{"formula": "amorphous SiO2 with an orthorhombic Hf0.5Zr0.5O2(100) overlayer", "case": "Zr atom (bonded to 6 O at 2.03 to 2.29 Å and 1 H at 2.15 Å; bonded to the added H; 1.1 Å into the orthorhombic Hf0.5Zr0.5O2 from the interface) at interstitial H (charge -1; 0.4 Å into the amorphous SiO2 from the interface) in a stack", "xc": "HSE06 hybrid DFT", "remark": "one small model of the interface; the alloy is an ordered stand-in", "ground-state intrinsic atomic orbital (IAO) charge on the zirconium atom [e]": 1.60}
{"formula": "amorphous ZrO2 on an amorphous Al2O3 substrate", "case": "Zr atom (bonded to 6 O at 2.01 to 2.45 Å; 2.2 Å from the defect's centre; 2.8 Å into the amorphous ZrO2 from the interface) at an O vacancy (charge 0; 1.7 Å into the amorphous ZrO2 from the interface) in a stack", "xc": "HSE06 hybrid DFT", "remark": "one small model of the interface", "ground-state intrinsic atomic orbital (IAO) charge on the zirconium atom [e]": 1.48}
{"formula": "amorphous Al2O3 with an orthorhombic Hf0.5Zr0.5O2(100) overlayer", "case": "Zr atom (bonded to 7 O at 2.04 to 2.29 Å; 6.4 Å into the orthorhombic Hf0.5Zr0.5O2 from the interface) in a stack", "xc": "HSE06 hybrid DFT", "remark": "one small model of the interface; the alloy is an ordered stand-in", "ground-state intrinsic atomic orbital (IAO) charge on the zirconium atom [e]": 1.61}
{"formula": "ZrO2/SiO2/Si(001)", "case": "Zr atom (bonded to 7 O at 2.03 to 2.42 Å; 5.1 Å into the amorphous ZrO2 from the SiO2/ZrO2 interface nearest the channel's lower face) in a stack", "xc": "HSE06 hybrid DFT", "remark": "one small model of the interface", "ground-state intrinsic atomic orbital (IAO) charge on the zirconium atom [e]": 1.63}